Computed values

| compound | symmetry | theory | remark | E − E(R3 ordering) [meV/atom] |
|---|---|---|---|---|
| Ga3 O6 Sc1 | R32 | HSE06 | doubtful: it includes the strain energy of another functional's geometry | 9.608 |